DFT results

compound, symmetry, case, theory, result
TiIrRhPb, #119, -, DFT-HSE06, computed bandgap energy 0.00 eV
Ba2AgAu4Sb3, #115, -, DFT-PBEsol, computed bandgap energy 0.00 eV
ordered Ga0.25Al0.75P0.75As0.25, #25, -, DFT (LDA), ΔHf -0.51 eV/atom
ordered LaPtSb0.25As0.75, #44, -, DFT-HSE06, computed bandgap energy 0.00 eV
Hg3Al3S3IBr2, #157, -, DFT-PBEsol, ρ 5.331 g/cc; average nearest-neighbor distance ⟨dNN⟩ 2.529 Å; unit-cell parameter a 6.337 Å; c 9.542 Å; mean nearest-neighbor distance dNN(Br) 2.236 Å; mean nearest-neighbor distance dNN(I) 2.474 Å
Ta2MoSe4Te2, #156, -, r2SCAN+rVV10, computed bandgap energy 0.00 eV
Al2SnSe, #122, biaxially strained by +3% in the (110) plane, M08-SO, computed minimum vertical band gap 3.047 eV
AlB, R3m, -, DFT-PBEsol, product of resistivity and electron mean free path in the ab plane 10.09 10⁻¹⁶ Ω m²; ρλ product along [001] 7.546 10⁻¹⁶ Ω m²
BiGa3Te6, #160, at the lattice parameters of BiSb3Te6, DFT (LDA), mean density of states in a window of roughly ±0.2 eV centred on EF 0.333 states/eV per atom
Hf4CN2, #139, -, DFT-PBEsol, electrical resistivity at 300 K 31.8 micro-ohm cm
YCu3P, #107, at the lattice parameters of YRh3P, DFT-r2SCAN, mean density of states in a window of roughly ±0.2 eV centred on EF 0.350 states/eV per atom
ordered Ba0.5Ca0.5Te, #160, -, DD-RSH-CAM, computed bandgap energy 2.70 eV